Cr₂NiSrO₈ [R3̄, #148]; r2SCAN+U shifted to the HSE06 gap; direct optical absorption onset E_onset at 1 μm⁻¹ 3.67 eV; calculated E_onset − Eg 0.04 eV; direct optical absorption onset E_onset at 10 μm⁻¹ 4.00 eV; absorption coefficient at 589 nm from direct transitions 0.00 per μm; ideal PCE at 0.5 μm absorber thickness (direct transitions only) 0.6 %